r²SCAN+rVV10 run on Bi2Cu2InO4S2 (space group I4/mmm) finished: L* value = 55, CIELAB a* = -3, colour coordinate b* = 6, CIE 1976 a,b chroma = 7
DFT-r2SCAN run on Ca1 Mg1 Rh1 (space group Pnma) finished: L* value = 81, CIELAB a* = 1, colour coordinate b* = 2, CIE 1976 a,b chroma = 2
DFT-r2SCAN run on Ga5 Li1 Rh1 (space group P4/mmm) finished: L* value = 85, CIELAB a* = -3, colour coordinate b* = 5, CIE 1976 a,b chroma = 5
DFT-r2SCAN run on Ge5 Nb4 Ti2 (space group Ibam) finished: L* value = 76, CIELAB a* = 0.00, colour coordinate b* = 0.00, CIE 1976 a,b chroma = 0.00